{"formula": "Cr2Fe", "sg": "P-3m1", "case": "at 2.5 GPa", "xc": "r2SCAN", "remark": "doubtful", "density of states within about 0.2 eV of the Fermi energy [states/eV per atom]": 0.607, "spin polarisation near the Fermi level [%]": 36.28, "largest local spin magnetic moment μ_spin [Bohr magnetons]": 2.978}
{"formula": "Sr2CN2F2", "sg": "P-3m1", "case": "+1% uniaxial strain along [1-100]", "xc": "PBEsol", "strain energy E_s [meV per atom]": 0.360, "stress along the uniaxial loading direction (positive for tension) [GPa]": 0.702}
{"formula": "InAlPBi", "sg": "Pmc21", "xc": "HSE06", "remark": "doubtful: it includes the strain energy of another functional's geometry", "formation energy per atom [eV per atom]": -0.19}
{"formula": "MoVS4", "sg": "P2/m", "xc": "HSE06+D3(BJ)", "formation energy per atom [eV per atom]": -0.88}
{"formula": "W3Si5Ge", "sg": "C2", "xc": "PBEsol", "polycrystalline shear wave velocity [km s⁻¹]": 3.776, "Θ_D (elastic) [K]": 522.2}
{"formula": "Mn4ZnAl", "sg": "Cmmm", "xc": "PBEsol", "formation energy per atom [eV per atom]": -0.14}
{"formula": "SrPbP", "sg": "P4/nmm", "case": "at 3 GPa", "xc": "r2SCAN", "density of states within about 0.2 eV of the Fermi energy [states/eV per atom]": 0.243}
{"formula": "CsCdYF6", "sg": "P312", "xc": "PBEsol", "calculated minimum vertical band gap [eV]": 5.164}
{"formula": "Fe4Al3", "sg": "I4/mmm", "xc": "PBEsol", "polycrystalline shear wave velocity [km s⁻¹]": 3.405, "Θ_D (elastic) [K]": 491.3}
{"formula": "Hf3Al4B2", "sg": "R32", "xc": "LDA", "volume [Å3/atom]": 14.6}
{"formula": "Cd3ZnSe4", "sg": "R3m", "xc": "LDA", "calculated minimum vertical band gap [eV]": 0.427}
{"formula": "ordered InSb0.5P0.5", "sg": "P-4m2", "xc": "PBEsol", "remark": "without LO-TO splitting", "highest phonon wavenumber at q = 0 (without LO–TO splitting) [cm-1]": 277}
{"formula": "CaNiAg", "sg": "Imma", "xc": "MACE-MPA-0 (machine-learned potential)", "formation energy per atom [eV per atom]": -0.17}
{"formula": "PtNiSe4", "sg": "C2/m", "xc": "rVV10", "formation energy per atom [eV per atom]": -0.29}
{"formula": "Y2AuZn", "sg": "Pm", "xc": "HSE06", "density of states within about 0.2 eV of the Fermi energy [states/eV per atom]": 0.465, "⟨v_F⟩ [10⁵ m/s]": 3.834}
{"formula": "Pb3Sn2Se4Te", "sg": "R3m", "xc": "HSE03", "calculated minimum vertical band gap [eV]": 0.312}
{"formula": "Mg4CuAg", "sg": "P4/mmm", "xc": "r2SCAN", "formation energy per atom [eV per atom]": -0.10}
{"formula": "BrCl", "sg": "Cmcm", "case": "-0.5% biaxial strain in the (100) plane", "xc": "r2SCAN+D3(BJ)", "remark": "doubtful: it relaxed to a cell whose proportions differ from the given one's by over 8%", "strain energy E_s [meV per atom]": 0.161, "average of the two in-plane principal stresses (tension taken as positive) [GPa]": -0.176}
{"formula": "Na2CaMgAs2", "sg": "P-4m2", "xc": "r2SCAN", "volume [Å3/atom]": 26.1}
{"formula": "ZnIn2GeO6", "sg": "R-3", "xc": "r2SCAN", "formation energy per atom [eV per atom]": -1.71}
{"formula": "ordered Mg0.25Hg0.25Zn0.5Te", "sg": "R3m", "xc": "PBEsol", "calculated minimum vertical band gap [eV]": 0.437}
{"formula": "ordered Ga0.6In0.4As0.8Sb0.2", "sg": "Cm", "xc": "GFN1-xTB (tight binding)", "volume [Å3/atom]": 25.5}
{"formula": "HgBiOTe", "sg": "Cmme", "case": "at 1.5 GPa", "xc": "PBEsol", "density of states within about 0.2 eV of the Fermi energy [states/eV per atom]": 0.583}
{"formula": "AcHgO6I", "sg": "P312", "case": "+3% biaxial strain in the (0001) plane, other dimensions held", "xc": "r2SCAN", "remark": "without LO-TO splitting", "highest phonon wavenumber at q = 0 (without LO–TO splitting) [cm-1]": 669}